Computed values

transition-state theory on r2SCAN+rVV10 predicts that MoO2Cl2 adsorbed on a full inhibitor layer of (3-aminopropyl)triethoxysilane (bound by APTES + H* → SiC7H18NO2* + C2H6O; 1.4 per nm²) on OH-terminated amorphous SiO2 (4.1 OH nm⁻²) (1.45 nm² cell, gas at 10 Pa) (remark: not checked against measurements; one patch of a glass that a learned potential made; the slab has a lower form; with estimated vibrations) has a log10 θeq of the intact molecule at 400 °C, neglecting reactions of -7.4.
transition-state theory on r2SCAN+rVV10 gives dicarbonyl(methylcyclopentadienyl)(nitrosyl)molybdenum adsorbed on bare W(110) slab (1.13 nm² cell, gas at 10 Pa) (remark: the adsorbed molecule has a nearly broken bond) a log10 θeq of the intact molecule at 250 °C, neglecting reactions of 0.0.
transition-state theory on rev-vdW-DF2//r2SCAN+rVV10 predicts that (cyclopentadienyl)tris(dimethylamido)hafnium adsorbed on a full inhibitor layer of methanesulfonic acid (bound by MeSO3H → CH3SO3* + ½ H2; 5.7 per nm²) on bare Ru(0001) slab (1.57 nm² cell, gas at 10 Pa) (remark: not checked against measurements; with estimated vibrations) has a log10 θeq of the intact molecule at 250 °C, neglecting reactions of -10.0.
transition-state theory on HSE06-D3(BJ)//r2SCAN+rVV10 predicts that tricarbonyl(trimethylenemethane)ruthenium adsorbed on a full inhibitor layer of acetic acid (bound by AcOH + NH2* → C2H3O2* + NH3; 4.3 per nm²) on a-Si3N4 slab terminated by NH2 (4.3 nm⁻²) and NH (4.3 nm⁻²) (1.16 nm² cell, gas at 10 Pa) (remark: not checked against measurements; one patch of a glass that a learned potential made; the slab has a lower form; with estimated vibrations) has a log10 θeq of the intact molecule at 250 °C, neglecting reactions of -8.0.
transition-state theory on rev-vdW-DF2//r2SCAN+rVV10 gives butanoic acid adsorbed on bare Mo(110) slab (1.12 nm² cell, gas at 10 Pa) (remark: this method missed its lab check on desorption) a log10 θeq of the intact molecule at 250 °C, neglecting reactions of 0.0.
transition-state theory on ωB97M-V//r2SCAN+rVV10 gives Mo(CO)6 adsorbed on a full inhibitor layer of (dimethylamino)trimethylsilane (bound by SiMe3(NMe2) + H* → SiC3H9* + C2H7N; 2.7 per nm²) on OH-terminated amorphous Al2O3 (7.2 OH nm⁻²) (1.11 nm² cell, gas at 10 Pa) (remark: not checked against measurements; one patch of a glass that a learned potential made; the slab has a lower form; with estimated vibrations) a log10 θeq of the intact molecule at 250 °C, neglecting reactions of -6.9.
transition-state theory on optB88-vdW//r2SCAN+rVV10 gives HfCl4 adsorbed on a full inhibitor layer of (dimethylamino)trimethylsilane (bound by SiMe3(NMe2) + H* → SiC3H9* + C2H7N; 3.4 per nm²) on OH-terminated amorphous TiO2 (4.1 OH nm⁻²) (1.46 nm² cell, gas at 10 Pa) (remark: not checked against measurements; it binds more strongly between the inhibitors; one patch of a glass that a learned potential made; rates may be too high at low temperature; with estimated vibrations) a log10 θeq of the intact molecule at 250 °C, neglecting reactions of -7.7.
transition-state theory on r2SCAN+rVV10 predicts that dichlorobis(cyclopentadienyl)hafnium adsorbed on a full inhibitor layer of (dimethylamino)trimethylsilane (bound by SiMe3(NMe2) + H* → SiC3H9* + C2H7N; 2.5 per nm²) on OH-terminated amorphous HfO2 (6.7 OH nm⁻²) (1.19 nm² cell, gas at 10 Pa) (remark: not checked against measurements; one patch of a glass that a learned potential made; with estimated vibrations) has a log10 θeq of the intact molecule at 250 °C, neglecting reactions of -7.1.
transition-state theory on rev-vdW-DF2//r2SCAN+rVV10 gives hexafluoroacetylacetone (enol) adsorbed on bare Cu(111) slab (0.88 nm² cell, gas at 10 Pa) (remark: this method missed its lab check on desorption) a log10 θeq of the intact molecule at 250 °C, neglecting reactions of -13.3.
transition-state theory on r2SCAN+rVV10 predicts that trichloro(cyclopentadienyl)hafnium adsorbed on TiN(111) surface with a full O monolayer at bulk-continuation N sites, one in three O present as O-H (0.93 nm² cell, gas at 10 Pa) (remark: not checked against measurements) has a log10 θeq of the intact molecule at 250 °C, neglecting reactions of -5.9.